| formula | symmetry | case | theory | remark | DOS within ~0.2 eV of E_F [states/eV per atom] |
|---|---|---|---|---|---|
| Ag3Cu3Al2 | Pm, no. 6 | on the lattice of Ag3Cu3Sn2 | WC | - | 0.328 |
| TaMo2CrN4 | P3m1, no. 156 | at 9 GPa | r²SCAN | doubtful | 0.382 |